the reaction Ru(CO)4(g) + 2 [Al(CH3)2Cl]2(g) → RuAl2(s) + 2 Al(CH3)Cl2(g) + 4 CO(g) + 6 CH3(g) was studied in rev-vdW-DF2 (remark: this method missed its lab check, putting depositions too far uphill), where its E_elec(products) − E_elec(reactants) equals 13.60 eV, its ΔG_rxn (200 °C, each gas at 1 bar) equals 6.67 eV, its ΔG_rxn (300 °C, each gas at 1 bar) equals 5.40 eV and its ΔG_rxn (400 °C, each gas at 1 bar) equals 4.15 eV. Within rev-vdW-DF2, the net ALD reaction TaF5(g) + 13/4 Si3H8(g) → TaSi2(s) + 13/2 SiH4(g) + 5/4 SiF4(g) (remark: this method missed its lab check, putting depositions too far uphill) is found to have an E_elec(products) − E_elec(reactants) of -3.43 eV, a ΔG_rxn (200 °C, each gas at 1 bar) of -4.75 eV, a ΔG_rxn (300 °C, each gas at 1 bar) of -5.00 eV and a ΔG_rxn (400 °C, each gas at 1 bar) of -5.22 eV.